Simulation summary

Crystal; Case; Theory; Remark; Result
hydroxylated monoclinic HfO2(001), with 7.6 bridging OH per nm²; "surface O atom (bonded to H and 2 Hf; donating an H bond to O; 0.7 Å below the surface's top heavy atom; one of 4 alike)"; PBEsol ΔSCF on r2SCAN+rVV10 geometries; its lab check passed, but had no case like this; "core-level O 1s binding energy (from the vacuum level, calibrated to one measured line) 536.58 eV; core-level O 1s binding-energy shift (relative to the substrate's own line) 1.17 eV"
amorphous SiO2 with a surface OH density of 4.1 nm⁻²; "O atom (in a molecule with no bond to the surface; bonded to C and Hf; accepting an H bond from O) of intact adsorbed Hf(MeCp)2Me(OMe), adsorption density 0.69 nm⁻²"; HSE06 ΔSCF on r2SCAN+rVV10 geometries; "its lab check passed, but had no case like this; one small patch, and a learned potential made the glass; the surface is metastable, as it has a lower form"; "core-level O 1s binding energy (from the vacuum level of the adsorbate-free surface, calibrated to one measured line) 537.01 eV; core-level O 1s binding-energy shift (relative to the substrate's own line) -1.16 eV"
HfO2/SiO2 bilayer on (001) silicon; mean line of the regular O atoms inside the amorphous HfO2 in a stack; PBEsol ΔSCF on HSE06 geometries; "one small model of the interface; includes this model's interface dipole"; core-level O 1s binding energy (from the valence band maximum of Si, calibrated to one measured line) 531.12 eV
clean C54-TiSi2(001); O atom (bonded to Si and Ti of the surface) of reacted O2 (split into 2 × O (on Si and Ti)), adsorption density 0.64 nm⁻²; r2SCAN ΔSCF on r2SCAN+rVV10 geometries; "its lab check passed, but had no case like this; the thin slab distorts; the surface is metastable, as it has a lower form; other products may be lower"; core-level O 1s binding energy (from the Fermi level, calibrated to one measured line) 530.11 eV
NH2/H-terminated Si(100)-(2×1) (one of each per dimer, all NH2 on the same side of the dimer row); "O atom (in C5H8O2; bonded to C, and to Si of the surface; accepting an H bond from O) of reacted acetylacetone (enol) (inserted into a surface Si-Si bond), adsorption density 0.85 nm⁻²"; r2SCAN ΔSCF on r2SCAN+rVV10 geometries; other products may be lower; core-level O 1s binding energy (from the vacuum level of the adsorbate-free surface, calibrated to one measured line) 535.90 eV
amorphous SiO2 layer between (001)-oriented TaN electrodes with an additional 4.0 oxygen atoms per square nanometre; "O atom (bonded to 2 Si at 1.64 to 1.66 Å with an angle of 134°; 5.3 Å into the amorphous SiO2 from the electrode's outer plane) in a stack"; r2SCAN ΔSCF; "atoms' shifts narrowly missed their lab check; one small model of the interface; the oxide's binding energies are probably too high"; core-level O 1s binding energy (from the Fermi level, calibrated to one measured line) 532.47 eV
pristine MgO (100) facet; "surface O atom (bonded to 4 Mg, and to Hf of the adsorbate; 0.4 Å above the adsorbate-free surface's top heavy atom) beside intact adsorbed Hf(NMe2)4, adsorption density 0.71 nm⁻²"; HSE06 ΔSCF on r2SCAN+rVV10 geometries; its lab check passed, but had no case like this; "core-level O 1s binding energy (from the vacuum level of the adsorbate-free surface, calibrated to one measured line) 533.97 eV; core-level O 1s binding-energy shift (relative to the substrate's own line) 0.28 eV"
amorphous Al2O3 with 7.2 OH per nm²; "surface O atom (bonded to H and 2 Al; accepting an H bond from O, donating an H bond to Cl; 2.5 Å below the adsorbate-free surface's top heavy atom) beside intact adsorbed TaCl5, coverage 0.90 per nm²"; PBEsol ΔSCF on r2SCAN+rVV10 geometries; "its lab check passed, but had no case like this; one small patch, and a learned potential made the glass; the surface is metastable, as it has a lower form; a bond of the surface opens"; "core-level O 1s binding energy (from the vacuum level of the adsorbate-free surface, calibrated to one measured line) 537.90 eV; core-level O 1s binding-energy shift (relative to the substrate's own line) 1.86 eV"
pristine NiAl (110) facet; O atom (bonded to H and C) of intact adsorbed acetic acid, adsorption density 1.08 nm⁻²; r2SCAN ΔSCF on r2SCAN+rVV10 geometries; "its lab check passed, but had no case like this; at best metastable, as a reacted form is lower"; core-level O 1s binding energy (from the Fermi level, calibrated to one measured line) 533.68 eV
4H-SiC(0001), with one H on each top Si atom; "O atom (in OH; bonded to H, and to Si of the surface; donating an H bond to O) of reacted H2O2 (split into OH (with H from the slab, on Si) and H2O (with no bond to the surface)), coverage 1.02 per nm²"; PBEsol ΔSCF on r2SCAN+rVV10 geometries; other products may be lower; core-level O 1s binding energy (from the vacuum level of the adsorbate-free surface, calibrated to one measured line) 536.56 eV
SiO2 on Si(001) under 1.5% biaxial tension; mean line of the regular O atoms inside the amorphous SiO2 in a stack; r2SCAN ΔSCF on HSE06 geometries; one small model of the interface; core-level O 1s binding energy (from the valence band maximum of Si, calibrated to one measured line) 532.73 eV
bare Cu(111) slab; O atom (bonded to H and C, and to Cu of the surface) of intact adsorbed EtOH, adsorption density 1.14 nm⁻²; PBEsol ΔSCF on r2SCAN+rVV10 geometries; -; core-level O 1s binding energy (from the Fermi level, calibrated to one measured line) 533.04 eV
β-Si3N4(0001) with 6.0 NH2 and 6.0 NH per nm²; "O atom (bonded to N of the surface; accepting 2 H bonds from N) of adsorbed atomic O, coverage 0.67 per nm²"; PBEsol ΔSCF on r2SCAN+rVV10 geometries; "its lab check passed, but had no case like this; at best metastable, as a reacted form is lower"; core-level O 1s binding energy (from the vacuum level of the adsorbate-free surface, calibrated to one measured line) 534.62 eV
Mo(110) surface with a 1/2 ML (2×1) oxygen overlayer in threefold sites; "surface O atom (bonded to 3 Mo, and to Ti of the adsorbate; 0.1 Å above the adsorbate-free surface's top heavy atom; one of 2 alike) beside the adsorbed product of the step Ti(NMe2)4 → Ti(NMe2)3* + NMe2*, adsorption density 0.89 nm⁻²"; RPBE ΔSCF on r2SCAN+rVV10 geometries; "its lab check passed, but had no case like this; the product may have lower forms"; core-level O 1s binding energy (from the Fermi level, calibrated to one measured line) 530.70 eV
MIM structure with a monoclinic ZrO2(010) dielectric, TiN(001) electrodes and 5.5 × 10¹⁴ cm⁻² of excess O; "O atom (bonded to 1 Ti at 1.91 Å and 2 Zr at 2.07 to 2.14 Å; bonded to the added Ti; 4.3 Å into the monoclinic ZrO2(010) from the electrode's outer plane) at Ti on Zr's site (3.0 Å into the monoclinic ZrO2(010) from the electrode's outer plane) in a stack"; r2SCAN ΔSCF; "atoms' shifts narrowly missed their lab check; one small model of the interface; the oxide's binding energies are probably too high"; core-level O 1s binding energy (from the Fermi level, calibrated to one measured line) 530.11 eV
amorphous Al2O3 layer between (001)-oriented TiN electrodes with an additional 5.2 oxygen atoms per square nanometre; "O atom (bonded to 3 Al at 1.76 to 2.13 Å; 3.8 Å into the amorphous Al2O3 from the electrode's outer plane) in a stack"; r2SCAN ΔSCF; "atoms' shifts narrowly missed their lab check; one small model of the interface; the stack has a lower, rebuilt form; the oxide's binding energies are probably too high"; core-level O 1s binding energy (from the Fermi level, calibrated to one measured line) 530.54 eV